| crystal | symmetry | case | theory | remark | result |
|---|---|---|---|---|---|
| SrClI | P4/nmm | - | SCAN+rVV10 | - | calculated direct gap E_g,dir 4.385 eV |
| TaP | I41md | -2.4% uniaxial strain along [110], other dimensions held | revTPSS | - | energy relative to the unstrained structure 14.74 meV/atom; longitudinal stress in uniaxial tension (+) or compression (−) -12.98 GPa |
| IrCu7 | P4/mmm, tetragonal | - | DFT (PBEsol) | - | average DOS within approximately ±0.2 eV of the Fermi level 0.489 states/eV per atom; G_VRH 59.94 GPa; isotropic Young's modulus in the Voigt–Reuss–Hill (VRH) scheme 162.7 GPa; elastic stiffness coefficient c11 227.8 GPa; elastic stiffness coefficient c12 173.7 GPa; elastic stiffness coefficient c13 170.3 GPa |
| HfSnPt2Se8 | P2/m, monoclinic | uniaxial strain ε = +1.2% along [100] | MACE-MPA-0+D3(BJ) (machine-learned potential) | without LO-TO splitting | ω_max(Γ) 223 cm⁻¹ |
| CaCu2Si2N | I4/mmm, tetragonal | - | HSE06 hybrid DFT | - | calculated energy gap 0.00 eV |
| CuAl3 | Pm-3m, cubic | with the lattice vectors of TiAl3 | r2SCAN meta-GGA | - | electron-phonon mass enhancement parameter λ 0.536; 300 K electron mean free path 11.25 nm |
| TiPtS2Se2 | P3m1, trigonal | under uniaxial strain of -3% in the [1-100] direction, other dimensions fixed | TM | - | average DOS within approximately ±0.2 eV of the Fermi level 0.156 states/eV per atom |
| Al4NAs2P | I-4, tetragonal | - | AFQMC | - | cohesion energy 4.324 eV per atom |
| B3P2Sb | Imm2, orthorhombic | - | DFT (PBEsol) | - | lowest ω_opt(Γ) (< 0 if imaginary) 173.3 cm⁻¹ |
| Mg2BN2Br | C2/c, monoclinic | - | B3LYP | - | calculated direct gap E_g,dir 5.555 eV |
| CaCu2Ga3 | P6/mmm, hexagonal | - | r2SCAN meta-GGA | - | ρλ figure of merit for c-axis transport 13.60 10⁻¹⁶ Ω m² |
| Ru2N | Pnnm | - | r2SCAN+SOC | - | average DOS within approximately ±0.4 eV of the Fermi level 0.832 states/eV per atom |
| Cs3Au3P2 | R-3m, rhombohedral | uniaxial strain ε = +2.25% along [11-20] | HSE06 hybrid DFT | - | calculated direct gap E_g,dir 1.788 eV; energy relative to the unstrained structure 0.609 meV/atom; longitudinal stress in uniaxial tension (+) or compression (−) 0.255 GPa |
| RbBaHgBi | F-43m | - | r2SCAN meta-GGA | - | average volume per atom 39.1 Å3/atom |
| Ca4AsS2Cl | I4/mmm | - | MACE-MPA-0 (machine-learned potential) | - | average volume per atom 24.8 Å3/atom |
| Ti3FeAl4 | P4/mmm, tetragonal | - | PBEsol+SOC | - | average DOS within approximately ±0.2 eV of the Fermi level 0.961 states/eV per atom |